Task: estimate the DFT (r2SCAN) result for tetragonal Pb1 Pd9 (space group No. 123).
Answer: shear modulus 44 GPa and Young's modulus 121 GPa